## a free-standing (110) film of 2 cation layers cut from tetragonal (P42/nmc) HfO2, indexed on a 3.6 × 3.6 × 5.2 Å cell, with 2 × (O replaced by 2 F) on each face per 26 Å² cell
one-shot HSE06 on r2SCAN+rVV10 orbitals and geometries results
remark: not checked against measurements; the film left that phase as it relaxed, and what it became depends on the search; the bare film was held to its symmetry
E(products) − E(reactants) per O replaced by 2 F when the clean slab reacts with HF and liberates H2O: -3.535 eV